Crystal; Case; Theory; Remark; ΔIP vs. bare film (bulk VBM reference, mean of both surfaces) [eV]
free-standing (100) slab of tetragonal (P42/nmc) Hf₀.₅Zr₀.₅O₂ with 8 cation layers; 2 H₂O adsorbed on each side of the slab per 37 Å² cell, Hf and Zr on alternating planes, indexed to a 3.6 × 3.6 × 5.2 Å bulk cell; r2SCAN+rVV10; "not checked against measurements; the bare film is only metastable; sensitive to the arrangement of H"; -1.63